amorphous InGaO_x (In/Ga = 2/1), O atom (bonded to 2 In and 1 Ga; 2.65 Å from the defect) at an O vacancy holding one H (charge +1; as H on metal; the missing O was bonded to 3 In and 1 Ga; nearest metals In at 2.1 Å, Ga at 2.1 Å, In at 2.4 Å, In at 2.6 Å and In at 3.3 Å) by HSE06 on r²SCAN geometries (remark: such values missed their lab check; a learned potential made the glass) -> ¹⁷O quadrupole coupling C_Q (eQV_zz/h) 3.70 MHz
amorphous InGaZnO4 of low density (5.53 g/cm³), O atom (bonded to 1 In, 1 Ga and 1 Zn; 3.13 Å from the defect) at an O vacancy (charge +2; the missing O was bonded to 1 In and 3 Zn; nearest metals Zn at 2.1 Å, In at 2.2 Å, Zn at 2.7 Å, Zn at 2.8 Å and Ga at 3.3 Å) by LAK on r²SCAN geometries (remark: such values missed their lab check; a learned potential made the glass) -> ¹⁷O quadrupole coupling C_Q (eQV_zz/h) 5.43 MHz